| Compound | Case | Functional | Remark | d(Al–Br) [angstrom] | Shortest Al(adsorbate)–O(surface) bond length [angstrom] | Longest Al–O bond length to the surface [angstrom] | Vertical offset Δz from the highest non-H atom of the pre-adsorption surface [angstrom] |
|---|---|---|---|---|---|---|---|
| hydroxylated α-Al2O3(0001), with 15.3 bridging OH per nm² | Al atom (in AlBr; bonded to Br, and to 3 O of the surface) of the adsorbed product of the step O-H* + O-AlBr2* → (O)2AlBr* + HBr (earlier: AlBr3 monomer binds at O-H and loses Br as HBr), coverage 0.73 per nm² | r2SCAN+rVV10 | the product may have lower forms | 2.30 | 1.72 | 1.84 | 0.6 |